compound & space group & system & functional & remark & result \\
\hline
Co$_4$Pd & P-3m1 & (10-10) face, t$_{film}$ = 8.8 Å & r2SCAN & - & surface energy γ 1.89 J/m2 \\
Ga4Ge4Te3S & Pm & - & rev-vdW-DF2 & - & mean Te–neighbor distance (3 nearest neighbors) 2.680 Å; mean S–neighbor distance (3 nearest neighbors) 2.437 Å \\
AsGeSe & C2/m & 2D form, 2-layer slab & r²SCAN+D3(BJ) & - & calculated band gap 0.80 eV \\
Nb$_7$Ru & I4/mmm & (100) face, t$_{film}$ = 9.1 Å & HSE06 & - & calculated band gap 0.00 eV \\
Ag$_5$O$_6$Pb$_2$ & P-31m & neutral B$_\text{i}$, 26-atom supercell, referenced to the pure elements & r2SCAN & - & formation energy E$_f$ -3.49 eV \\
La5Y3S8 & R-3m & - & r2SCAN & - & length of lattice vector a 8.093 Å; lattice parameter c 20.17 Å \\
Mg$_5$Sb & Cmmm & (100) face, t$_{film}$ = 6.6 Å & PBEsol+D3(BJ) & - & average DOS within approximately ±0.2 eV of the Fermi level 0.444 states/eV per atom \\
Sb$_6$Y$_5$Zr & C2/m & (010) face, t$_{film}$ = 19.3 Å & HSEsol & - & average DOS within approximately ±0.2 eV of the Fermi level 0.221 states/eV per atom \\
B$_2$NiRh$_3$ & C2/m & (100) face, t$_{film}$ = 5.5 Å & r2SCAN & - & work function 4.67 eV \\
Ag$_4$ScY & P4/mmm & - & vdW-DF3-opt2 & - & average DOS within approximately ±0.2 eV of the Fermi level 0.453 states/eV per atom \\
Co$_2$Ge$_2$Ni & P-6m2 & (11-20) face, t$_{film}$ = 5.8 Å & PBEsol & not the ground state & average DOS within approximately ±0.2 eV of the Fermi level 0.983 states/eV per atom; spin polarization ratio near the Fermi energy -45.43 %; max. atomic spin moment m$_s$ 0.998 Bohr magnetons \\
BaGe$_4$Pd$_4$ & I4/m & (001) face, t$_{film}$ = 4.8 Å & PBEsol & - & calculated band gap 0.00 eV \\
C$_3$Nb$_4$TaV & P3m1 & - & PBEsol & - & average DOS within approximately ±0.4 eV of the Fermi level 0.515 states/eV per atom \\
CoIr$_2$Ni & I4/mmm & Pt$_\text{Ni}$, site fraction 1/8 & HISS & doubtful: the cells may be in different spin or electronic states, so their differences needn't come from the stated change & average DOS within approximately ±0.4 eV of the Fermi level 0.461 states/eV per atom; spin polarization ratio near the Fermi energy -18.11 %; cell spin magnetic moment 39.09 Bohr magnetons \\
CaMgP$_2$Sr & Cmc2$_1$ & - & r2SCAN & - & compression modulus 49 GPa \\
BiSbZr$_6$ & Pm-3 & As$_\text{Bi}$, site fraction 1/4 & LDA & doubtful: it includes the strain energy of another functional's geometry & energy of substitution -0.90 eV \\